Simulation summary

Co (cobalt metal), thin (0001)-oriented layer, thickness ~12 Å, Ir replacing the outermost Co atoms
functional: DFT-PBE
density of states within about 0.2 eV of the Fermi energy: 1.016 states/eV per atom
degree of spin polarisation around EF: -30.02 %
largest on-site spin moment: 1.724 μ_B

Zr10CuAuSn6 (P-31m)
functional: PET-OMat-S (machine-learned potential)
bulk elastic modulus: 107 GPa

Cd3Zn2Se4Te (Cm), (010) face, 6.5 Å thick
functional: SCAN
remark: doubtful: it includes the strain energy of another functional's geometry
surface energy per unit area: 0.37 J/m²

TiSnS4 (I-4), neutral Ti vacancy, relative to the pure elements, supercell of 30 atoms
functional: DFT-PBE
remark: doubtful: it includes the strain energy of another functional's geometry
defect formation energy: 4.12 eV

Co2PtAl (Pmmm), (110) surface, 4.3 Å film
functional: DFT-PBE
density of states within about 0.2 eV of the Fermi energy: 1.332 states/eV per atom
degree of spin polarisation around EF: -74.69 %
largest on-site spin moment: 1.617 μ_B

MgCd2ZnS4 (P3m1), (11-20) face, 10.0 Å thick
functional: DFT-PBEsol
mean nearest-neighbour (NN) spacing: 2.389 angstrom
geometric slab thickness excluding atomic radii: 8.592 angstrom
shortest interatomic distance: 2.242 angstrom

Ge5C3 (P-43m)
functional: DFT-HSE06
calculated energy band gap: 0.00 eV

InGaN2 (Pmc21), (010) face, 11.8 Å thick
functional: DFT (LDA)
remark: doubtful: it includes the strain energy of another functional's geometry
surface energy per unit area: 1.64 J/m²

Si7Ge (Cm), neutral Ge vacancy, 32 atoms per supercell
functional: PBE0@PBE
calculated widest DOS gap near the Fermi level EF: 1.828 eV
calculated occupied-unoccupied gap: 1.828 eV

BiSc2N3 (Immm), (010) face, 7.2 Å thick
functional: DFT-PBE
E_vac − E_CBM: 3.02 eV

EuGe2-type strontium digermanide, neutral N at an interstitial site, 27-atom host supercell, Sr-rich regime
functional: DFT-r2SCAN
remark: doubtful: it includes the strain energy of another functional's geometry
defect formation energy: 0.57 eV

SnGeSeTe (R3m)
functional: DFT (LDA)
calculated widest DOS gap near the Fermi level EF: 0.223 eV
calculated occupied-unoccupied gap: 0.223 eV

ZrTiO4 (zirconium titanate) (Pmma), (100) face, 5.8 Å thick
functional: DFT-PBEsol
surface energy per unit area: 0.86 J/m²

NaInF4 (R-3m), Ca at the In position, 1/4 substitution
functional: DFT-PBEsol
total spin moment ms of the cell: 1 μ_B
largest on-site spin moment: 0.187 μ_B

LaAc3 (Pm-3m)
functional: PET-OMat-S (machine-learned potential)
isotropic aggregate VS: 1.025 km/s
elastic-constant Debye temperature TD: 97.80 K

MnCl2 (manganous chloride) (Ccce), Cu at the Mn position, 1/8 substitution
functional: DFT-r2SCAN
total spin moment ms of the cell: 4 μ_B
largest on-site spin moment: 4.389 μ_B

TiNbGa2 (Pmmm), (110) face, 9.1 Å thick
functional: DFT (LDA)
density of states within about 0.2 eV of the Fermi energy: 0.839 states/eV per atom

Ti2GeSi3 (C2), (100) face, 6.3 Å thick
functional: DFT-PBEsol
work function Φ: 4.28 eV

Al3In (I4/mmm), (100) face, 10.5 Å thick
functional: DFT-PBE
surface energy per unit area: 0.63 J/m²

CdZnTe2 (I-42d), (110) face, 4.5 Å thick
functional: PBE+D3(BJ)
E_vac − E_CBM: 3.08 eV

CoNiSi4 (P4/mmm), (101) face, 6.2 Å thick
functional: PW91
work function Φ: 5.02 eV

Mg2SiGeO6 (Cm)
functional: PBE+D3(BJ)
harmonic mean of the directional hole effective masses: 2.797 m₀

PtZnAl4, thin (100)-oriented layer, thickness ~9 Å, Tl replacing the outermost Al atoms
functional: RPBE
density of states within about 0.2 eV of the Fermi energy: 0.455 states/eV per atom

W2Se3Te (Cm), vanadium at the W position (site 1 of 3), 1/8 substitution
functional: r²SCAN+rVV10
substitutional energy: -0.48 eV

Al3AsSb2 (Imm2), (010) face, 6.4 Å thick
functional: DFT-r2SCAN
calculated Eg (direct): 0.541 eV

chalcopyrite zinc silicon diarsenide (I-42d), neutral As vacancy, 32 atoms per supercell
functional: SCAN
total spin moment ms of the cell: 0.970 μ_B
largest on-site spin moment: 0.117 μ_B

MgV2O6 (magnesium metavanadate) (C2/m), (110) face, 12.7 Å thick
functional: PBE+U
remark: doubtful: it includes the strain energy of another functional's geometry
surface energy per unit area: 0.63 J/m²

AgPt (P4/mmm)
functional: PET-OMAD-S (machine-learned potential)
remark: doubtful: the cell and its end members may not have kept one structure
ΔE_mix vs. Fm-3m Pt and Fm-3m Ag: 67.57 meV atom⁻¹

InGaAlAs3 (Pm)
functional: HSE06@PBE
calculated widest DOS gap near the Fermi level EF: 1.211 eV
calculated occupied-unoccupied gap: 1.211 eV

wurtzite aluminium antimonide, (11-20) face, 4.4 Å thick
functional: DFT-PBE
mean nearest-neighbour (NN) spacing: 2.645 angstrom
geometric slab thickness excluding atomic radii: 2.733 angstrom
shortest interatomic distance: 2.645 angstrom

LiAgAu2I8 (P-1), neutral Ag antisite on the Au site (site 1 of 2), relative to the pure elements, supercell of 24 atoms
functional: PBE+D3(BJ)
defect formation energy: 0.11 eV

Co4Al3Ga (Im-3m)
functional: DFT (LDA)
density of states within about 0.4 eV of the Fermi energy: 0.446 states/eV per atom
formation energy referenced to the Pm-3m phases of CoGa and CoAl: -2.903 meV atom⁻¹